{"formula": "(100)-oriented Fe₄Ni₅ surface", "sg": "I4/mmm", "case": "7.5 Å film", "xc": "HSE06", "DOS near E_F (about ±0.2 eV) [states/eV per atom]": 0.247, "electron spin polarization in an energy window around E_F [%]": 0.22, "largest on-site spin moment [μB]": 3.285}
{"formula": "(100)-oriented Hf₄Se surface", "sg": "I4̄2d", "case": "8.2 Å film", "xc": "HSE06", "remark": "doubtful: it includes the strain energy of another functional's geometry", "surface energy [J m-2]": 1.76}
{"formula": "CaPd4In2", "sg": "I4/mcm", "case": "(100) surface, 7.9 Å film", "xc": "HISS", "calculated bandgap [eV]": 0.00}
{"formula": "La3NdS4F4", "sg": "I4mm", "xc": "PBEsol", "cell volume per atom [Å^3/atom]": 18.1}
{"formula": "(110)-oriented Pb₃S₂Se₂Sn surface", "sg": "P4/mmm", "case": "14.9 Å film", "xc": "MGGAC", "valence band maximum below the vacuum level [eV]": 4.17}
{"formula": "AsIn₂N₈PZn₄", "sg": "Pm", "xc": "HSE06", "calculated bandgap [eV]": 2.58}
{"formula": "Ag₄Sc₅Zn", "sg": "P4/mmm", "xc": "HISS", "calculated bandgap [eV]": 0.00}
{"formula": "In₄Sc₅Zr", "sg": "P4/mmm", "xc": "r2SCAN", "unit-cell parameter a [angstrom]": 3.347, "lattice constant c [angstrom]": 20.21}
{"formula": "(010)-oriented O₃SiSr surface", "sg": "Pna2₁", "case": "16.9 Å film", "xc": "optB86b-vdW", "remark": "doubtful: it includes the strain energy of another functional's geometry", "surface energy [J m-2]": 0.69}
{"formula": "GeSi₂Ti₂V", "sg": "Cmmm", "case": "neutral antisite vanadium on the Ge sublattice, 36-atom cell", "xc": "HSE06", "DOS near E_F (about ±0.4 eV) [states/eV per atom]": 0.489}
{"formula": "ordered Ta₁.₅Nb₀.₅Ga", "sg": "Amm2", "xc": "PET-OMAD-S (machine-learned potential)", "speed of sound (shear waves, polycrystal) [km/s]": 2.193, "elastic-constant Debye temperature T_D [K]": 286.1}
{"formula": "FeGa4In", "sg": "I4/mcm", "xc": "PBEsol", "net magnetic moment μ [Bohr magnetons per atom]": 0.18}
{"formula": "(101)-oriented GaPtZr₄ surface", "sg": "P4/mcc", "case": "6.3 Å film", "xc": "PBEsol", "DOS near E_F (about ±0.2 eV) [states/eV per atom]": 1.265}
{"formula": "Bi₃OSr₅", "sg": "Fmmm", "case": "Sb dopant on a Bi site (9-fold site), 1 in 12", "xc": "PET-OMAD-S (machine-learned potential)", "energy of substitution [eV]": -0.32}
{"formula": "(101̄0)-oriented Al₂O₆PbZr surface", "sg": "P3̄m1", "case": "11.9 Å film", "xc": "HSE06", "valence band maximum below the vacuum level [eV]": 5.56}
{"formula": "BC₄CuN₄", "sg": "P4̄3m", "case": "Bi dopant on a C site, 1 in 16", "xc": "rev-vdW-DF2+U", "remark": "doubtful", "total spin magnetic moment of the cell [μB]": 0.334, "largest on-site spin moment [μB]": 0.080}
{"formula": "Zr2SbP", "sg": "P63/mmc", "case": "(11-20) surface, 9.5 Å film", "xc": "HSE06", "work function [eV]": 4.11}
{"formula": "Ba₄O₁₀Sn₃", "sg": "I4/mmm", "case": "Ga dopant on a Sn site (site 1 of 2), 1 in 6", "xc": "r2SCAN", "calculated maximum gap around the Fermi energy [eV]": 2.271, "calculated highest occupied to lowest unoccupied eigenvalue gap [eV]": 0.000}
{"formula": "PbCd5Se6", "sg": "R3", "case": "neutral Se interstitial, 24-atom cell, from the pure elements", "xc": "optB86b-vdW", "remark": "doubtful: it includes the strain energy of another functional's geometry", "formation energy E_f [eV]": 0.88}
{"formula": "Zr2RhNiCu2In2", "sg": "P-4m2", "case": "neutral Zr vacancy, 32-atom cell, from the pure elements", "xc": "HSE06", "remark": "doubtful: it includes the strain energy of another functional's geometry", "formation energy E_f [eV]": 1.99}
{"formula": "GdTe3", "sg": "Cmcm", "case": "sheet, 1 layer", "xc": "HSE06+D3(BJ)", "remark": "doubtful: this k-mesh is coarse for a metal", "work function [eV]": 5.06}
{"formula": "(110)-oriented AuBa₂P surface", "sg": "Fm3̄m", "case": "11.0 Å film", "xc": "MS1", "calculated bandgap [eV]": 0.80}
{"formula": "HfRh6Sn", "sg": "P4/mmm", "case": "Pb substituting for Sn, 1 in 4", "xc": "r2SCAN+SOC", "DOS near E_F (about ±0.4 eV) [states/eV per atom]": 0.846}
{"formula": "CdIn7P4As3Sb", "sg": "P1", "case": "close pair", "xc": "OFR2", "remark": "doubtful: it includes the strain energy of another functional's geometry", "pair interaction energy (negative = attractive) [eV]": 0.302}